DFT results

Formula  System  Method  Remark  Result
substitutional Mg on the Ta site in amorphous TaN  mean value over the sites sampled  r2SCAN  not checked against measurements; a learned potential made the glass; only 2 sites gave a value; sites were chosen for an easy hop of the host's atom  binding energy to a neighbouring Ta vacancy (positive if they attract) 0.42 eV; activation energy of the vacancy hop relative to Ta's own (barrier difference less binding) -2.13 eV
Mo on Ta's site in amorphous Ta50C25N25  mean over sites  RPBE on r2SCAN geometries  not checked against measurements; a learned potential made the glass; sites were chosen for an easy hop of the host's atom  binding energy to a neighbouring Ta vacancy (positive if they attract) -0.15 eV
substitutional Si on the Ta site in amorphous Ta75Si25  mean value over the sites sampled  RPBE on r2SCAN geometries  not checked against measurements; a learned potential made the glass; sites were chosen for an easy hop of the host's atom  binding energy to a neighbouring Ta vacancy (positive if they attract) 0.08 eV; barrier to hop into a neighbouring Ta vacancy 0.35 eV; activation energy of the vacancy hop relative to Ta's own (barrier difference less binding) -0.09 eV
substitutional Ru on the Ta site in amorphous Ta39Al14N47  mean value over the sites sampled  PBEsol on r2SCAN geometries  not checked against measurements; a learned potential made the glass; some hops don't start from their lowest state; sites were chosen for an easy hop of the host's atom  binding energy to a neighbouring Ta vacancy (positive if they attract) -0.48 eV; barrier to hop into a neighbouring Ta vacancy 1.14 eV; activation energy of the vacancy hop relative to Ta's own (barrier difference less binding) 0.07 eV
Mo on Ta's site in amorphous Ta50N32O18  mean over sites  r2SCAN  not checked against measurements; a learned potential made the glass; some hops differ from the host atom's; sites were chosen for an easy hop of the host's atom  binding energy to a neighbouring Ta vacancy (positive if they attract) -0.35 eV
substitutional Al on the Ta site in amorphous Ru50Ta50  mean value over the sites sampled  RPBE on r2SCAN geometries  not checked against measurements; a learned potential made the glass; only 1 site gave a value; sites were chosen for an easy hop of the host's atom  binding energy to a neighbouring Ta vacancy (positive if they attract) 0.06 eV
substitutional Al on the Ta site in amorphous Ta4N  mean value over the sites sampled  r2SCAN  not checked against measurements; a learned potential made the glass; some hops differ from the host atom's; sites were chosen for an easy hop of the host's atom  binding energy to a neighbouring Ta vacancy (positive if they attract) 0.03 eV; activation energy of the vacancy hop relative to Ta's own (barrier difference less binding) -0.36 eV
substitutional Au on the Ta site in amorphous Ta50N32O18  mean value over the sites sampled  RPBE on r2SCAN geometries  not checked against measurements; a learned potential made the glass; some hops differ from the host atom's; only 2 sites gave a value; sites were chosen for an easy hop of the host's atom  binding energy to a neighbouring Ta vacancy (positive if they attract) -0.13 eV